crystal	space group	theory	result
Li<sub>4</sub>CoGeO<sub>6</sub>	C2, #5	r²SCAN+U	nearest-neighbour Co–O distance 1.84 angstrom; nearest-neighbour Ge–O distance 1.88 angstrom; nearest-neighbour Li–O distance 2.00 angstrom
Ra5Po4S	Immm	r²SCAN+rVV10	nearest-neighbour Ra–S distance 3.38 angstrom; nearest-neighbour Ra–Po distance 3.59 angstrom
Li2BeF4	R-3	r²SCAN	nearest-neighbour Be–F distance 1.55 angstrom; nearest-neighbour Li–F distance 1.84 angstrom
CuAg<sub>5</sub>Au<sub>2</sub>	Pbam, #55	r²SCAN	nearest-neighbour Cu–Au distance 2.66 angstrom; nearest-neighbour Cu–Ag distance 2.72 angstrom; closest Ag–Ag contact distance 2.83 angstrom